Calculated properties

formula, symmetry, case, method, remark, result
"one Fe atom on suspended single-layer 1T-ZrS2 with a closest-spaced pair of V_S, one per face", -, "adsorption site, 46-atom periodic sheet", HSE06+rVV10 on r²SCAN+rVV10 geometries, the spin state depends on the k-mesh, "absolute HOMO level on the vacuum scale, atom side -5.26 eV; lowest unoccupied molecular orbital (LUMO) energy with respect to the vacuum on the atom's side of the sheet -4.93 eV"
cubic cobalt monosilicide (CoSi), "P2_13, #198", "slip along [110] on the (001) plane, slip between atomic layers separated by 1.28 Å", PBEsol on r²SCAN geometries, not checked against measurements, unstable stacking fault energy γ_usf with relaxation only normal to the slip plane 2913 mJ/m²